Simulation summary

Compound & Space group & System & Theory & a-axis lattice constant [Å] & Average nearest-neighbor distance at the 4-coordinate dopant site [Å] & Volume change per atom [%] \\
\hline
Cu$_3$NiTe$_4$ & P$\bar{4}$3m, No. 215 & Bi dopant on a Te site (Bi$_\text{Te}$), 1 of 16 replaced & r2SCAN & 5.770 & 2.636 & -0.134 \\